DFT results

With MGGAC, we obtain for Ti2Ga in Cmcm a calculated band gap Eg of 0.0 eV. Calculations on TaNbPd6 in P-6m2 with DFT (r2SCAN) yield a calculated band gap Eg of 0.0 eV. Calculations on Hf2MnNi3 in R-3m (parallel spin alignment) with SCAN+rVV10 yield a magnetic moment of 0.5 Bohr magnetons per atom. Calculations on Zr6PdBi2 in P-62m with DFT (r2SCAN) yield an E_f of -0.5 eV per atom. With rVV10, we obtain for C2H8BrN in C2/m an electron band mass of 0.93 m₀. With DFT (PBEsol), we obtain for Cu3NS4 in I-42m an E_f of 0.1 eV per atom. With mBJ, we obtain for SnGeSi4N8 in Pm (uniaxial strain ε = +1% along [100]) a calculated Eg (direct) of 3.967 eV. Calculations on ScCu4Cd in F-43m with MACE-MPA-0 (machine-learned potential) (remark: without LO-TO splitting) yield a highest phonon wavenumber at q = 0 (without LO–TO splitting) of 267 1/cm. With PBEsol+D3(BJ), we obtain for In2Si2S5O in Cm an electron band mass of 0.52 m₀. With DFT (LDA), we obtain for Fe5Al3 in Cmmm (-1.5% uniaxial strain along [001]) an electronic DOS in a window of about ±0.2 eV centered on the Fermi energy of 0.907 states/eV per atom, a spin polarization P close to the Fermi level of -31.50 %, a maximum local spin moment of 1.926 Bohr magnetons, a strain energy Es of 2.594 meV/atom and a σ (uniaxial, tension positive) of -5.305 GPa. With BLYP, we obtain for α-Ti3Au an E_f of -0.2 eV per atom. With DFT (r2SCAN), we obtain for Rh3IrAl4 in P4/mmm an electronic DOS in a window of about ±0.2 eV centered on the Fermi energy of 0.265 states/eV per atom.